Calculated properties

r2SCAN on HSE06 geometries run on diamond cubic elemental silicon (space group Fd-3m, no. 227), substitutional Sb paired with substitutional Zn, charge 0, spin 1/2, about Cs symmetry, nucleus: Sb with 3 Si at 2.54 Å and 1 Zn at 2.57 Å, part of the defect, 3.91 Å from the atom with the most spin (remark: probably depends on the cell's size) finished: ¹²¹Sb nuclear quadrupole coupling constant = 289 MHz, atomic spin population (Voronoi partitioning) = 0.004 electrons
r2SCAN+rVV10 run on wurtzite AlN with Sc on 33.3% of the cation sites, (0001) film at 0% biaxial strain, one quasi-random Al32Sc16N48 cell, single domain (remark: not checked against measurements) finished: piezoelectric coefficient e33 = 2.52 C m⁻², piezoelectric coefficient e31 = -0.75 C m⁻², piezoelectric coefficient e15 = -0.24 C m⁻², piezoelectric modulus e31,f of a laterally clamped film = -2.38 C m⁻²
rev-vdW-DF2 run on elementary step cyclo[C(CHC)CHCHCHCHCH]* → cyclo[C(CC)CHCHCHCHCH]* + H* on the Ru(10-15) surface (remark: this method missed its lab check) finished: activation energy (E_a) relative to the adsorbed reactant state = 0.81 eV
r2SCAN run on amorphous InGaZnO4 cooled from the melt at 3 K/ps, Ga atom (bonded to 4 O; 3.92 Å from the defect) at an O vacancy holding one H (charge +1; as H on metal; the missing O was bonded to 2 Ga and 1 Zn; nearest metals Ga at 1.7 Å, Zn at 1.8 Å, Ga at 2.1 Å, Zn at 3.6 Å and In at 3.6 Å) (remark: such values missed their lab check; a learned potential made the glass; includes a lasting rearrangement of the glass; the sign means little, as η is near 1) finished: ⁷¹Ga quadrupole coupling constant (C_Q) = -24.6 MHz, asymmetry parameter η of the electric field gradient tensor = 0.93
optB88-vdW//rev-vdW-DF2 run on CCHCHCO* + O* → CCCHCO* + OH* on W(110) (remark: not checked against measurements) finished: ΔE_r (each adsorbed species calculated separately) = 1.38 eV
scalar-relativistic ωB97M-V run on an isolated pair of neutral Rh and Sb atoms, lowest electronic state found, relative to the separate atoms (remark: not checked against measurements) finished: pair interaction energy at an interatomic distance of 0.8 Å = 637.0 eV, pair interaction energy at an interatomic distance of 0.9 Å = 400.5 eV, pair interaction energy at an interatomic distance of 1 Å = 258.1 eV, pair interaction energy at an interatomic distance of 1.1 Å = 168.1 eV, pair interaction energy at an interatomic distance of 1.2 Å = 108.7 eV, pair interaction energy at an interatomic distance of 1.3 Å = 69.52 eV
harmonic transition-state theory on rev-vdW-DF2 run on reaction HMe-amd* → Me-amd* + H* on Al/Co-terminated CoAl(110), HMe-amd: N,N'-dimethylacetamidine, Me-amd: N,N'-dimethylacetamidinate (remark: this method missed its lab check on barriers) finished: lg(k_fwd/s⁻¹) at 200 °C = 8.0, lg(k_fwd/s⁻¹) at 300 °C = 9.1, lg(k_fwd/s⁻¹) at 400 °C = 9.9, log10 k_b (s⁻¹ per site, unit coverages) at 300 °C = 1.0, log10 of the reactive sticking coefficient at 300 °C = 0.0
PBE0-D3(BJ) on r2SCAN+rVV10 geometries run on amorphous SiO2, one HCl molecule, at one cell's bottleneck, in a ring of 8 Si and 8 O atoms, centred 2.03 Å from the nearest atom of the undisturbed glass, closest contact H to O 1.91 Å (remark: not checked against measurements; a learned potential made the glass) finished: activation energy for permeation, from the gas phase to the top of the easiest path through the glass = 1.22 eV, migration energy E_m (deepest site to the peak of the lowest-barrier path across the glass) = 1.67 eV